Computed values

Within PET-OMat-S (machine-learned potential), monoclinic Ti3SiO8 in P2/m, No. 10 is found to have an atomic volume of 10.0 A^3/atom.

orthorhombic Ag2CuSn in Pmm2, No. 25 (ε_biax = +0.8% in the (001) plane) was studied in DFT-PBEsol, where its atomic volume equals 16.9 A^3/atom.